DFT results

Task: estimate the HSE06 on r2SCAN geometries result for a Ga atom (bonded to 4 O; 3.47 Å from the defect) at an O vacancy holding one H (charge +1; as H on metal; the missing O was bonded to 3 Ga; nearest metals Ga at 1.6 Å, Ga at 2.7 Å, Ga at 3.2 Å, Ga at 3.4 Å and Zn at 3.4 Å) in amorphous oxide of Ga and Zn in the atomic ratio 2:1 (remark: such values missed their lab check; a learned potential made the glass; the sign means little, as η is near 1).
Answer: ⁷¹Ga quadrupolar coupling constant C_Q 14.5 MHz

Task: estimate the HSE result for an O vacancy with added F near the interface of SiO2 on GaN(1-100) (0.7 Å into the amorphous SiO2 from interface 1) (remark: one site in one model).
Answer: total spin magnetic moment (q = -1) 0.00 μ_B, F–Si bond length, the shortest bond of the F atom, in charge state -1 1.622 Å and IAO atomic charge of F for the defect in charge state -1 -0.47 e

Task: estimate the r²SCAN result for a Ga atom (neighbours O at 1.83, 1.83, 1.86 and 1.88 Å; nearest metal In at 3.18 Å; 7.27 Å from the defect) at an O vacancy (charge +1; the missing O was bonded to 2 Ga and 1 Zn; nearest metals Ga at 1.9 Å, Zn at 2.3 Å, Ga at 2.4 Å, Zn at 3.1 Å and Ga at 3.5 Å) in In-Ga-Zn oxide (amorphous, 1:1:2 metal atomic ratio) (remark: not checked against measurements; a learned potential made the glass; this method's Ga and In couplings were 30 to 70% too small in two measured radicals; the isotropic part lacks core polarization; this form is never the stable one in HSE06).
Answer: ⁶⁹Ga isotropic HFC constant 120 MHz, smallest-magnitude ⁶⁹Ga A-tensor principal value 115 MHz, intermediate-magnitude ⁶⁹Ga A-tensor principal component 115 MHz and principal ⁶⁹Ga hyperfine coupling constant of largest magnitude 131 MHz

Task: estimate the DD-r2SCAN result for a substitutional fluorine impurity at the carbon site (FC) in 3C-SiC [#216] (net magnetization 0 μB (q = +3), 1 μB (q = +2)) (remark: such barriers missed their lab check, and real ones can be far lower).
Answer: electron capture barrier from Marcus theory (initial charge state +3) 1.60 eV, classical thermal barrier for hole capture from the 1D configuration-coordinate model, starting charge state +2 0.92 eV and hole capture barrier from Marcus theory (initial charge state +2) 1.53 eV

Q: What does transition-state theory on RPBE//r2SCAN+rVV10 give for the reaction N-Zr(NEtMe)3* + NH3 → N-Zr(NH2)(NEtMe)2* + HNEtMe (co-reactant's ligand exchange; following N-H* + Zr(NEtMe)4 → N-Zr(NEtMe)3* + HNEtMe; the grafted Zr is bonded to one NH and one NH2 of the surface) on β-Si3N4(0001) terminated with 6.0 NH2 and 6.0 NH groups per nm² (surface cell area 1.50 nm²) (remark: r2SCAN+rVV10 missed its lab check on barriers)?
A: The log10 of the rate constant in s⁻¹ from the adsorbed state at 300 °C is 6.9 and the log10 of the rate constant in s⁻¹ from the adsorbed state at 400 °C is 7.8.

Task: estimate the rev-vdW-DF2 result for an ordered monolayer of the thiol C12H23F3S (R-SH → RS* + ½ H2, R = 12,12,12-trifluorododecyl) on pristine Ag(111) (3.97 molecules/nm², 2 per cell) (remark: not checked against measurements; without the metal adatoms that real thiolates bind).
Answer: grafting energy per molecule from the vapour onto the ungrafted surface (favourable when negative) -1.67 eV and grafting energy per unit area from the vapour onto the ungrafted surface (negative = favourable) -6.6 eV/nm²

Q: What does r2SCAN+rVV10 give for a loss peak (mostly the antisymmetric deformation of CH3 bonded to Si) in the infrared difference spectrum (after less before, reacting groups only, field normal to the surface, 20 cm-1 line width) of the step O-SiMe3* + BCl3 → O-BCl2* + SiMe3Cl (earlier: SiMe3(NMe2) binds at O-H and loses NMe2 as HNMe2) on (101) surface of α-cristobalite SiO2 with 4.9 Q³ silanols/nm² (1.6 nm² supercell) (remark: not checked against measurements; the product may have lower forms)?
A: The IR intensity loss per cell (equivalent single line of the same peak height) is 7.5 km/mol.

Q: What does HISS give for a substitutional zirconium impurity at the magnesium site (ZrMg) in MgO (net magnetization 1 μB (q = +1), 2 μB (q = 0)) (remark: such values missed their lab check)?
A: The E(q = +1, Req of q = 0) − E(q = +1, Req of q = +1) is 1.30 eV, the HR factor, q = +1, starting at the q = 0 geometry is 16, the effective phonon frequency ħΩ for charge state +1 in the +1/0 configuration coordinate diagram is 79 meV, the E(q = 0, Req of q = +1) − E(q = 0, Req of q = 0) is 1.31 eV, the HR factor, q = 0, starting at the q = +1 geometry is 16 and the effective phonon frequency ħΩ for charge state 0 in the +1/0 configuration coordinate diagram is 77 meV.

Q: What does r2SCAN ΔSCF on HSE06 geometries give for an N atom (bonded to 3 Si at 1.72 to 1.77 Å; 3.8 Å from the defect's centre; 1.7 Å into the amorphous Si4O5N2 from the interface) at a Si dangling bond (backed by three Si, a model of the Pb1 centre) with added O (charge +1; 0.5 Å into the Si from the interface) in a stack of Si(001)–Si4O5N2 interface (remark: atoms' shifts narrowly missed their lab check; one small model of the interface)?
A: The EB − ⟨EB⟩ for N 1s (average taken inside the amorphous Si4O5N2 without the defect) is -0.05 eV.

Task: estimate the harmonic transition-state theory on optB88-vdW//rev-vdW-DF2 result for the surface reaction SiH3Cl* → SiH2Cl* + H* on silicon-terminated CoSi2(111) precovered with 1.3 iPr-amd/nm² (1.49 nm² cell, iPr-amd: N,N'-diisopropylacetamidinate) (remark: the same calculation in rev-vdW-DF2 missed its lab check on clean surfaces' barriers; DFT didn't follow the whole path).
Answer: log₁₀ of the forward rate constant kf (s⁻¹) at 200 °C 4.8, log₁₀ of the forward rate constant kf (s⁻¹) at 300 °C 6.0, log₁₀ of the forward rate constant kf (s⁻¹) at 400 °C 6.9 and log10 of the reverse rate constant in s⁻¹ at 300 °C, per site at unit coverages 0.5

Task: estimate the RPBE//r2SCAN+rVV10 result for the reaction Mo(CO)6 → Mo(CO)5* + CO* (dissociative adsorption) on bare Mo(110) surface (surface cell area 1.12 nm²) (remark: r2SCAN+rVV10 missed its lab check on barriers; a higher saddle may lie on the way; the saddle covers only a later part of the step; the saddle covers only part of the step).
Answer: activation energy for the back reaction 0.26 eV

Task: estimate the RPBE on rescaled r2SCAN geometries result for a free-standing (112) nanofilm (thickness 1.09 nm) of NbP [#109] (10-atomic-layer slab, asymmetric termination, ordered Cl adsorption on the Nb-terminated top side at a coverage of 3.4 × 10¹⁴ atoms/cm²) (remark: functionals differ widely on its moments).
Answer: largest atomic moment, m_max 0.29 μ_B, minimum local magnetic moment (negative if antiparallel to the largest) -0.01 μ_B and Σμ_i over all atoms in the 21-atom cell 0.45 μ_B